Simulation summary

compound & case & method & remark & result \\
\hline
NiCl adsorbed on Si-terminated NiSi2(111) & - & rev-vdW-DF2 & - & nearest surface Si distance from adsorbate Ni 2.21 Å; nearest-neighbor distance from adsorbate Ni to surface Ni 2.54 Å; nearest surface Si distance from adsorbate Cl 2.21 Å; internal Ni-Cl bond length of the adsorbate 2.49 Å \\
NiCp(NO) adsorbed on Ni/Si-terminated NiSi(111) & - & rev-vdW-DF2 & - & nearest surface Si distance from adsorbate Ni 2.31 Å; nearest-neighbor distance from adsorbate Ni to surface Ni 2.65 Å; nearest surface Si distance from adsorbate N 1.80 Å; nearest surface Si distance from adsorbate O 1.79 Å; longest nickel-carbon bond length in the adsorbate 2.15 Å; longest C-C bond length in the adsorbate 1.45 Å \\
Ni(dmap) adsorbed on Ni-terminated δ-Ni2Si(100) (axes b < a < c) & dmap: 1-dimethylamino-2-propoxide & rev-vdW-DF2 & - & nearest surface Si distance from adsorbate Ni 2.34 Å; nearest-neighbor distance from adsorbate Ni to surface Ni 2.41 Å; nearest surface Si distance from adsorbate O 1.77 Å; nearest surface Ni distance from adsorbate O 2.12 Å; longest C-C bond length in the adsorbate 1.53 Å; internal C-O bond length of the adsorbate 1.45 Å \\
NiCp2 adsorbed on bare Si(100), with buckled dimers (p(2×2)) & non-dissociative adsorption, θ = 0.85 nm⁻² & r²SCAN+rVV10 & partly dissociated, with a bond stretched by over 18% & minimum Ni-Si distance between adsorbate Ni and surface Si 2.27 Å; minimum C-Si distance between adsorbate C and surface Si 1.94 Å; largest change in Ni-C bond length on adsorption 1.295 Å; largest C-C bond length change, adsorbed minus free molecule 0.092 Å; largest change in C-H bond length on adsorption 0.015 Å \\